Simulation summary

According to PBEsol, Ba1 Ca2 Sb2 [P-3m1] has a calculated band gap of 1.09 eV. At the TASK level, ordered Na<sub>0.5</sub>Li<sub>1.5</sub>Se [P-4m2] (in the NaLi<sub>3</sub>S<sub>2</sub> lattice) shows a calculated band gap of 4.66 eV. At the HSE06 level, O6 Pb3 W1 [C2/m] shows a calculated band gap of 2.68 eV. At the HSE06 level, H4NF [P-43m] shows a calculated band gap of 8.59 eV.